{"compound": "monoclinic HfO2", "space_group": "P21/c", "system": "Y on Hf's site next to interstitial H, charge -1, spin 1/2, about C1 symmetry, nucleus: Hf with 7 O at 2.05 to 2.23 Å, 3.34 Å from the atom with the most spin", "method": "PBEsol on HSE06 geometries", "remark": "this charge is never the stable one", "net spin within the atom's Voronoi cell [electrons]": 0.041}
{"compound": "4H-SiC", "space_group": "P63mc", "system": "B on Si's site next to Mg on Si's site, 4H polytype, charge -1, spin 1, on the quasi-cubic site of Si and the quasi-cubic site of Si, about C1 symmetry, nucleus: C with 1 B at 1.67 Å, 2 Si at 1.88 to 1.89 Å and 1 Mg at 2.16 Å, with the most spin", "method": "r²SCAN on HSE06 geometries", "remark": "the ground state is unsure", "net spin within the atom's Voronoi cell [electrons]": 0.565}